Computed values

With transition-state theory on rev-vdW-DF2//r²SCAN+rVV10, we obtain for tetrakis(dimethylamido)hafnium adsorbed on a full inhibitor layer of acetylacetone (enol) (bound by Hacac + OH* → C5H7O2* + H2O; 2.8 per nm²) on (0001) surface of wurtzite CoO bearing 5.7 bridging OH groups per square nanometre, representing cobalt native oxide (cell footprint 1.40 nm²) (remark: not checked against measurements; this method nearly closes the oxide's gap; with estimated vibrations) a log10 of the rate constant of molecular desorption in s⁻¹ (150 °C) of 12.9. With RPBE//rev-vdW-DF2, we obtain for the reaction CH2CHCHCH2O* + O* → CH2CHCHCHO* + OH* on Rh(111) (remark: not checked against measurements) a reaction energy (each species adsorbed separately) of -0.24 eV. Calculations on gaseous Rh(CO)2 (name: dicarbonylrhodium) with ωB97M-V//ωB97X-D3(BJ) (remark: not checked against measurements; a ground state's spin is unsure) yield an adiabatic ionization energy of 7.66 eV. Calculations on W substituting for Si at the coincidence interface of tetragonal WSi2(110) with Si-terminated 3C-SiC(111) (one antisite in an interface area of 0.71 nm², surface-cell ratio 4:9, relative rotation 0.2°, mismatch accommodated in SiC (-1.7%, -2.5%)) with r²SCAN (remark: not checked against measurements; an idealized interface, with no sites tried inside the SiC) yield a segregation energy from a substitutional site in bulk WSi2 (negative if bound) (most stable site) of -3.51 eV. Calculations on a free-standing ZrO2 slab (parent phase: monoclinic P21/c, orientation: (-111), cation layers: 3) (adsorbate-free) with LDA on r²SCAN+rVV10 geometries (remark: not checked against measurements) yield a surface energy (mean of both faces) of 1.29 J/m2, an energy relative to the bulk monoclinic (P21/c) phase of 597.9 meV per cation and a magnitude of the difference between its faces' vacuum levels of 0.00 eV. With r²SCAN on r²SCAN+rVV10 geometries, we obtain for the reaction Si-H + CH3OH → Si-OCH3 + H2 of one molecule with one Si-H bond in amorphous hydrogenated silicon nitride (SiN:H) with 20 atomic percent hydrogen (simulation cell Si44N62H26) (one 1.47 Å bond chosen for a low-energy saddle point, first coordination shell 1 H + 3 N around the attacked Si and 1 Si around the leaving H) (remark: not checked against measurements; the glass is a bond-switching model) an energy of the molecule beside the bond before it reacts (relative to the free gas and the empty glass) of -0.56 eV. Calculations on gaseous GeMe3(NHtBu) (name: (tert-butylamino)trimethylgermane) with r²SCAN-D4//ωB97X-D3(BJ) (remark: not checked against measurements) yield a vertical ionization energy of 7.72 eV and an adiabatic ionization energy of 7.26 eV. Calculations on an O atom (neighbours Ga at 1.83 Å (which has 4 O), Ga at 1.87 Å (5 O), In at 2.22 Å (5 O); 3.32 Å from the defect) at an O vacancy (charge 0; the missing O was bonded to 2 In and 1 Zn; nearest metals In at 1.8 Å, In at 1.9 Å, Zn at 2.0 Å, Ga at 3.0 Å and Zn at 3.4 Å) in amorphous InGaZnO4 (cooled at 3 K/ps) with r²SCAN with half a core hole (remark: such values missed their lab check; a learned potential made the glass) yield a shift of the onset of the O K-edge absorption (relative to the same atom without the defect) of -0.92 eV and a shift of the centroid of the O K-edge absorption (relative to the same atom without the defect) of 0.07 eV. Calculations on the bond-breaking step that turns adsorbed AlClI3 into adsorbed AlClI2 plus iodine adatom on Al/Ir-terminated IrAl(110) with harmonic transition-state theory on RPBE//rev-vdW-DF2 (remark: a bond is so stretched that an adsorbate may be little more than its pieces; the saddle has no imaginary mode on a rigid slab; further bonds break past the saddle) yield a log10 of the forward rate constant in s⁻¹ (200 °C) of 12.0, a log10 of the forward rate constant in s⁻¹ (300 °C) of 12.0 and a log10 of the forward rate constant in s⁻¹ (400 °C) of 12.0. Calculations on [Rh(H2O)6]3+ in water (oct., spin mult. 1) with ωB97M-V/SMD//B3LYP-D4 with no outer waters yield an intrinsic atomic orbital charge on Rh of 1.47 e, a mean intrinsic atomic orbital charge per water ligand of 0.26 e and an intrinsic atomic orbital charge on the most positive H of 0.458 e. With rev-vdW-DF2//r²SCAN+rVV10, we obtain for the reaction Mo(NMe2)4 → C8H23MoN4* + H* (by C-H scission, on the surface's metal atoms; Mo(NMe2)4 = tetrakis(dimethylamido)molybdenum) at a full inhibitor layer of bis(dimethylamino)dimethylsilane (bound by SiMe2(NMe2)2 → SiC4H12N* + C2H6N*; 1.1 per nm²), less one molecule per cell, on bare TiN(100) (1.78 nm² cell) (remark: not checked against measurements) a transition-state energy (relative to the separated reactants) of -0.36 eV, an activation barrier (from the adsorbed state) of 2.20 eV, a shift of the transition-state energy by the inhibitor (inhibited less uninhibited surface, each at its best site) of 2.08 eV and a reaction energy (from the separated reactants to the adsorbed products) of -2.18 eV. Calculations on the surface reaction Ta(NH)Br5(ads) → Ta(HBr)NBr4(ads) on N-terminated ε-TaN(10-11) with optB88-vdW//rev-vdW-DF2 (remark: this method puts whole depositions too far uphill) yield a reaction energy (each species adsorbed separately) of 1.03 eV. Calculations on N on O's site next to N on O's site in alpha-quartz SiO2 (space group P3221) (charge -1, spin 1/2, about C1 symmetry, nucleus: O with 2 Si at 1.60 to 1.63 Å, 2.68 Å from the atom with the most spin) with HSE (remark: HSE06, which gave the structure, may spread the hole too far) yield an isotropic ¹⁷O hyperfine coupling a of -11.8 MHz, an axial ¹⁷O hyperfine coupling b (A∥ = a + 2b) of -3.75 MHz, a quadrupole coupling eQVzz/h of ¹⁷O of -5.27 MHz, a field-gradient asymmetry η of 0.19, a net spin on the atom (in its Voronoi cell) of 0.021 electrons and a net s spin on the atom (in its PAW sphere) of 0.001 electrons. With PBE0-D3(BJ)//ωB97X-D3(BJ), we obtain for the gas-phase dissociative ionization e⁻ + AsH2(OSiMe3) → AsH(OSiMe3)⁺ + H + 2 e⁻ (remark: not checked against measurements) a thermochemical threshold energy at 0 K of 10.49 eV. With transition-state theory on optB88-vdW//r²SCAN+rVV10, we obtain for the reaction AcOH → OAc* + H* (by O-H scission; AcOH = acetic acid) on bare ruthenium(0001) (1.01 nm² surface unit cell, gas-phase pressure of 10 Pa) (remark: r2SCAN+rVV10 missed its lab check on sticking probabilities; with estimated vibrations) a Arrhenius activation energy of the reaction from the adsorbed state (250 °C) of 0.29 eV, a log10 of the rate constant of the reaction from the adsorbed state in s⁻¹ (250 °C) of 10.1, a log10 of the reverse rate constant in s⁻¹ (250 °C) of 1.3 and a log10 of the reaction probability per collision (250 °C) of 0.0. Calculations on the reaction [CH3O3S]* + MoCl5 → Cl* + [CH3O3S]MoCl4 at a full inhibitor layer of methanesulfonic acid (bound by MeSO3H + OH* → CH3SO3* + H2O; 3.6 per nm²), less one molecule per cell, on OH-terminated amorphous Al2O3 (7.2 OH nm⁻²) (cell footprint 1.11 nm²) with rev-vdW-DF2//r²SCAN+rVV10 (remark: not checked against measurements; from a constrained structure, not a true saddle; one patch of a glass that a learned potential made; the slab has a lower form) yield a transition-state energy (relative to the separated reactants) of -0.02 eV and an activation barrier (from the adsorbed state) of 0.89 eV.